Simulation summary

## α-quartz silicon(IV) oxide (P3₂21), P-Mg pair (PSi–MgSi), charge 0, spin 1/2, about C1 symmetry, nucleus: O with 2 Si at 1.60 to 1.62 Å, 2.57 Å from the atom with the most spin
HSE06 results
remark: HSE06, which gave the structure, may spread the hole too far
¹⁷O A-tensor eigenvalue of smallest magnitude: 7.75 MHz
principal component of A(¹⁷O) with the second-largest magnitude: 7.81 MHz
¹⁷O HFC principal value Aii (greatest in magnitude): -22.8 MHz
core-polarization contribution to the ¹⁷O isotropic hyperfine coupling constant: 8.33 MHz

## NiAl (Pm-3m), randomly placed Al vacancies, 11.8 per 100 lattice sites, or 24% of the Al sites
r2SCAN on PBEsol geometries results
remark: many defects may have changed form on relaxing; not fully relaxed
approximate Ni share of the projected DOS at the Fermi level: 94 %
approximate Al share of the projected DOS at the Fermi level: 6 %

## reaction Ru(PhEt)(chd)* + O* → Ru(chd)* + cyclo[C(CH2CH3)(O)CHCHCHCHCH]* on Ru(0001) precovered with 7.5 O per nm², 1.59 nm² cell, PhEt: ethylbenzene, chd: 1,3-cyclohexadiene
optB88-vdW//rev-vdW-DF2 results
remark: the same calculation in rev-vdW-DF2 missed its lab check on clean surfaces' barriers; the clean surface's value is doubtful; only an estimate, as no saddle converged; the clean surface's cell may differ in width; it binds differently on the clean surface
change in transition-state energy from the clean surface, with both energies relative to the gas: 0.79 eV

## Al substitutional at the Hf site of freestanding single-layer 1T-HfS₂
r2SCAN+rVV10 results
remark: depends on the cell's size; a carrier spreads over the cell; one charge is never the lowest in HSE06 (negative U); such values missed their lab check
donor level (0/+1) above Ev: -0.20 eV
donor level (0/+1) below Ec: 1.83 eV
Fermi-level position of the +1/0 charge-state transition, with the vacuum level as zero: -6.91 eV
acceptor level (−1/0) above Ev: 0.22 eV
acceptor level (−1/0) below Ec: 1.40 eV
Fermi-level position of the 0/-1 charge-state transition, with the vacuum level as zero: -6.49 eV

## bare α-Al2O3(0001), recoil ejection of Al from the surface, outward normal impulse on the aluminum atom, bound to the surface via 6 oxygen neighbors and recessed 1.01 Å from the highest atom, recoil energy 25.2 eV, one trajectory in a 1.37 nm² cell at 0 K
r2SCAN molecular dynamics results
increase in potential energy at t = 89.08 fs: 21.06 eV

## polar orthorhombic HfO₂ (space group 29) with cation-site Er at 6.25% and compensating O vacancies on 1.56% of the O sublattice, (001) layer biaxially strained by +2%, one Hf₃₀Er₂O₆₃ quasirandom cell, no configurational averaging
LDA results
remark: not checked against measurements
average clamped static dielectric constant: 23.0
out-of-plane static dielectric constant at fixed strain: 23.0
direction-averaged optical permittivity: 5.09
εa at fixed strain (static, long axis): 20.3
strain-clamped static dielectric constant εbb: 25.8
εc at fixed strain (static, polar axis): 23.0

## a-InGaZnO₄, Zn atom (bonded to 4 O; 3.55 Å from the defect) at an O vacancy holding one H (charge -1; as H on metal; the missing O was bonded to 2 Ga and 1 Zn; nearest metals Ga at 1.9 Å, Zn at 2.1 Å, Ga at 2.7 Å, Ga at 3.1 Å and Zn at 3.4 Å)
HSE06 on r2SCAN geometries results
remark: such values missed their lab check; a learned potential made the glass; it may ionize in a larger cell; metals trap two of the electrons, and in HSE06 such forms are almost never as stable as charge +1
⁶⁷Zn quadrupole coupling constant (C_Q): 32.3 MHz

## Si₂₈B₆P₄O₇₅ model of BPSG with three B and two P for every 14 Si, reaction P-O + H2O → P-OH + H-O of one molecule with one P-O bond, at a representative 1.56 Å P–O bond, attacked P coordinated by 4 O, leaving O by 1 P and 1 Si, P–O–Si angle 147°
r2SCAN+rVV10 results
remark: the glass is a bond-switching model
zero-point vibrational energy correction to the reaction energy (isolated molecule and bare glass as reactants): 0.11 eV

## monoclinic hafnium(IV) oxide, S substituting for O (SO), O sublattice position coordinated by 3 Hf atoms, mean separation 2.08 Å, total spin magnetization 0 μB (charge state +8), 1 μB (charge state +7)
HSE06 results
remark: it has rearranged away from the named sites; the same atoms are lower as another defect; one charge is never the lowest (negative U); an unsure charge correction
configuration-coordinate difference ΔQ between the q = +8 and q = +7 equilibrium geometries: 5.89 amu^½ Å
maximum ionic displacement between the +8 and +7 charge states: 0.69 Å

## interstitial B at the B20 CoSi(001)/Ti-terminated TiN(111) interface, interfacial solute density of one atom per 1.15 nm², 6:15 surface cells in coincidence at 0°, TiN side strained by 1.5% and -2.4%
PBEsol results
remark: the same calculation in r2SCAN missed its lab check; an idealized interface, with no sites tried inside the TiN; the interface was relaxed in a higher electronic state; the conductor would break within itself first
change in ideal work of separation per segregant atom, Rice-Wang thermodynamic model, segregant on the CoSi fracture surface (negative if embrittling): 0.72 eV

## aqueous half-reaction [FeCl3(H2O)3] + e⁻ ⇌ [FeCl3(H2O)2]⁻ + H2O
PBE0-D3(BJ)/SMD//B3LYP-D4 with no outer waters and a literature proton hydration energy results
remark: the same calculation in ωB97M-V/SMD missed its lab check; the method's mean absolute error on like measurements is 0.38 V
E° vs SHE: 0.70 V

## H-elimination step cyclo[CH₂CH₂CH₂CH₂CH]* → cyclo[CH₂CH₂CH₂CHCH]* + H* on an Mo(110) slab
optB88-vdW//rev-vdW-DF2 results
remark: the same calculation in rev-vdW-DF2 missed its lab check
activation barrier relative to the adsorbed reactant: 0.25 eV

## reaction NbCp(CO)4* → Nb(CO)4* + (Cp)* on Si-terminated NbSi2(10-12)
optB88-vdW//rev-vdW-DF2 results
remark: the same calculation in rev-vdW-DF2 missed its lab check; the barrier may be far too high, as the path may not begin at the reactant's lowest pose
activation barrier relative to the adsorbed reactant: 1.06 eV
transition-state energy relative to the gas-phase reactant: -0.44 eV

## gaseous butylphosphonic acid (BuPO3H2), C atom (bonded to 2 H and 2 C; C-C 1.52 Å), isolated molecule
PBEsol ΔSCF on r2SCAN+rVV10 geometries results
C 1s XPS binding energy on the vacuum scale with single-line experimental calibration: 290.77 eV
C 1s core-level shift with respect to C bound to 4 H atoms in gaseous CH₄: -0.07 eV

## Si(111) covered by 1 ML F (one per top Si atom), etch step (*Si)SiF3 + H(g) → *Si• + SiHF3(g) (H• breaking the last Si-Si back bond; once the site has reacted with 2 F2), simulation cell with a 1.15 nm² cross-section parallel to the surface
HSE06-D3(BJ)//r2SCAN+rVV10 with a ωB97M-V cluster correction results
remark: not checked against measurements; an adsorbed atom starts beneath the surface
E_ads of the reactant prior to reaction (more negative = stronger binding): 0.04 eV
energy of reaction between the separated reactants and the separated products: -2.18 eV

## H-covered bixbyite In₂O₃(111) (4.5 H/nm², initially bare), reaction H(g) → H(surface), simulation cell with a 1.78 nm² cross-section parallel to the surface
r2SCAN+rVV10 results
remark: not checked against measurements; a rebuilt layer, which a real surface needn't reach; electrons probably enter the slab's conduction band, so it's sensitive to the cell and method
mean ΔE_rxn from zero up to this coverage: -2.72 eV

## CH₃CH₂CH* on the Mo/N-terminated β-Mo₂N(001) surface
rev-vdW-DF2 results
nearest surface Mo distance from adsorbate C: 2.27 Å
nearest surface Mo distance from adsorbate H: 1.94 Å
largest C-H bond length inside the adsorbate: 1.23 Å
d_C–C of the adsorbed species: 1.53 Å

## CaTiO₃ perovskite containing 1 titanium vacancy and 2 oxygen vacancies per 8 formula units, most favorable arrangement found, cell and ions relaxed, space group P1, referred to pseudo-cubic axes a ≤ b ≤ c
LDA results
remark: not checked against measurements; the cell is polar, so this may be a frozen ferroelectric's response; includes local shifts around the defects
ionic polarisation using formal charges: 11.7 μC/cm²

## the gas-phase ligand exchange AlH(CH3)2 + SiH2Cl2 → AlH2(CH3) + SiHCl2CH3
transition-state theory with Eckart tunneling on ωB97M-V//ωB97X-D3(BJ) results
remark: not checked against measurements
log10 k_HPL at 100 °C (k in cm³/molecule/s): -25.7
log10 k_HPL at 200 °C (k in cm³/molecule/s): -23.5
log10 k_HPL at 300 °C (k in cm³/molecule/s): -22.1
log10 k_HPL at 400 °C (k in cm³/molecule/s): -21.0

## c-C(CH₂CH₃)CH₂CH₂CHCH on IrAl(110) with mixed Al/Ir termination
r2SCAN+rVV10//rev-vdW-DF2 results
remark: the same calculation in rev-vdW-DF2 missed its lab check
formation energy with CH₄(g) and H₂(g) as reference states: 5.66 eV

## tetragonal (P42/nmc) ZrO₂ doped with 25 at.% Sn (cation basis), 0 GPa, Zr₂₄Sn₈O₆₄ quasirandom supercell, single configuration
r2SCAN+rVV10 results
remark: this method missed its lab check; the tetragonal cell is distorted, and is tetragonal only on average
relative energy with respect to the ferroelectric Pca2_1 phase: 10.8 meV per formula unit

## pyridine adsorbed on β-Si3N4(0001) with 6.0 NH2 and 6.0 NH per nm², coverage 0.67 per nm², intact
CCSD(T)-corrected RPA+rSE//r2SCAN+rVV10 results
remark: not checked against measurements
E_ads (negative for stable adsorption): -0.37 eV

## orthorhombic nickel monosilicide (Pnma), (2 0 1)-oriented surface, outer planes as cut: Si/Ni/Ni/Si at depths of 0.0/0.1/0.9/1.0 Å, axes: 5.2 × 3.4 × 5.6 Å
r2SCAN+rVV10//rev-vdW-DF2 results
remark: not checked against measurements
surface energy per unit area: 2.57 J/m²

## amorphous oxide with a metal composition of In:Ga:Zn = 3:1:1, In atom (with a share of the trapped electrons; neighbours O at 2.19, 2.19, 2.20 and 2.37 Å; nearest metal In at 2.85 Å; 2.05 Å from the defect) at an O vacancy (charge 0; the missing O was bonded to 4 In; nearest metals In at 1.9 Å, In at 2.0 Å, In at 2.6 Å, In at 2.6 Å and In at 3.6 Å)
HSE06 on r2SCAN geometries results
remark: such values missed their lab check, which had only other elements; a learned potential made the glass
nuclear quadrupole interaction constant C_Q(¹¹⁵In): -285 MHz
quadrupolar asymmetry: 0.58

## an SnS-type monolayer of SnS, at +2% biaxial strain, relaxed from a polar start
r2SCAN+rVV10 results
remark: not checked against measurements
VB edge position at Γ relative to E_vac on the upper side: -5.048 eV
E_CBM(0.80 Γ→Y) − E_vac (top side): -3.050 eV

## O-covered Cu(111) surface (atomic O adlayer), 0.9 nm² of surface per periodic cell
rev-vdW-DF2 results
remark: the surface itself rearranges; at best metastable in rev-vdW-DF2
Φ at 8.9 adsorbates per nm²: 5.79 eV
q_Bader per adsorbate (average, 8.9 nm⁻²): -0.98 e

## Si at an Cu site in a-Cu₅₀Ta₅₀, averaged over the different sites
RPBE on r2SCAN geometries results
remark: not checked against measurements; a learned potential made the glass; only 2 sites gave a value
E_sub with μ_Si and μ_Cu set to the bulk elements: -1.06 eV

## BCl₃ on GaN(0001) with 75% of top Ga sites capped by NH₂ and 25% by NH₃, molecular adsorbate, areal density 0.95 nm⁻²
r2SCAN+rVV10 results
remark: the slab has an unscreened polarization field
surface deformation energy: 1.12 eV
E(adsorbate in adsorbed geometry) − E(relaxed free adsorbate): 2.01 eV
E_int between the deformed adsorbate and surface: -4.12 eV
nonlocal dispersion component of E_ads: -0.36 eV
zero-point vibrational energy difference upon adsorption: 0.03 eV
largest harmonic wavenumber of the adsorbed species: 868 cm-1

## amorphous oxide with a metal composition of In:Ga:Zn = 4:2:3, Zn atom (bonded to 4 O; 3.49 Å from the defect) at an O vacancy holding one H (charge +1; as H on metal; the missing O was bonded to 1 In, 1 Ga and 2 Zn; nearest metals Ga at 1.7 Å, Zn at 2.1 Å, In at 2.5 Å, Zn at 2.8 Å and Zn at 3.5 Å)
r2SCAN results
remark: such values missed their lab check; a learned potential made the glass
⁶⁷Zn quadrupole coupling constant (C_Q): 4.9 MHz
quadrupolar asymmetry: 0.80

## NbAl3 (I4/mmm), (213) surface, outer planes as cut: Al/Al/Nb/Al at depths of 0.0/0.4/0.7/1.1 Å, axes: 3.8 × 3.8 × 8.6 Å
RPBE//rev-vdW-DF2 results
remark: not checked against measurements
surface energy per unit area (at mid-range chemical potentials): 1.69 J/m²

## rutile-based superlattice of TiO₂ and GeO₂ layered parallel to the (001) plane, 1 and 1 cation planes in turn, stress-free, space group Cmmm, the ideal rutile cell's axes a ≤ b, single domain at 0 K and fixed strain
PBEsol results
remark: the same calculation in r2SCAN+rVV10 missed its lab check; undoped rutile TiO2 comes out much too soft
directionally averaged static relative permittivity εr: 81.3
out-of-plane static relative permittivity: 179
static dielectric constant along a: 32.4
static dielectric tensor component εbb: 32.4
static εr along c: 179

## amorphous oxide with a metal composition of In:Ga:Zn = 2:1:1, In atom (bonded to 6 O; to 5 O without the defect; 3.77 Å from the defect) at interstitial H (charge -1; as H on metal; nearest metals In at 1.8 Å, In at 1.9 Å, Ga at 2.8 Å, In at 3.4 Å and Ga at 3.5 Å)
r2SCAN results
remark: such values missed their lab check, which had only other elements; a learned potential made the glass; usually not the lowest form at this charge
nuclear quadrupole interaction constant C_Q(¹¹⁵In): 253 MHz
quadrupolar asymmetry: 0.84